Simulation summary

Within HSE06@PBE, a (001) slab of galena (lead monosulfide) (11.8 Å thick layer) is found to have an electron affinity of 2.93 eV. In the lab, PbS (Fm-3m) shows an electron affinity of 4.6 eV (300 K).